Calculated properties

r2SCAN molecular dynamics gives one impact of a neutral 25 eV Ar atom on β-Si₃N₄(0001) functionalized with 6.0 F/nm² and 6.0 NH/nm² (normal incidence, aimed 0.1 Å from the highest Si atom, on a line passing 0.93 Å from an F 1.1 Å above the top and 0.10 Å from an Si 0.1 Å below the top, slab at 0 K, at the moment of greatest force on the projectile) (remark: one trajectory, not a mean) an instantaneous force on the projectile of 21.7 eV/Å, a r_NN(projectile–F) of 1.68 angstrom, a depth of the projectile relative to the highest host atom (positive below, negative above) of -2.18 angstrom and a projectile's kinetic energy of 14.24 eV.
r2SCAN molecular dynamics gives one impact of a neutral 25 eV Ar atom on clean Si(100)-p(2×2) with buckled dimers (incident at 75° from the normal, on a line that passes 0.90 Å from Si at the top and 1.96 Å from Si 0.7 Å below the top, slab at 0 K, at the moment of the greatest force on the projectile) (remark: one trajectory, not a mean) an instantaneous force on the projectile of 9.9 eV/Å, a r_NN(projectile–Si) of 1.85 angstrom, a depth of the projectile relative to the highest host atom (positive below, negative above) of -1.55 angstrom and a projectile's kinetic energy of 19.28 eV.
r2SCAN molecular dynamics predicts that one impact of a neutral 50 eV Ar atom on α-quartz SiO2(0001) with 9.7 geminal silanols per nm², after 6.3 exchanges per nm² of OH for F (incident along the normal, on a line that passes 0.42 Å from F at the top and 1.70 Å from H 0.1 Å below the top, slab at 0 K, at the moment of the greatest force on the projectile) (remark: one trajectory, not a mean) has an instantaneous force on the projectile of 48.8 eV/Å, a r_NN(projectile–F) of 1.37 angstrom and a depth of the projectile relative to the highest host atom (positive below, negative above) of -0.96 angstrom.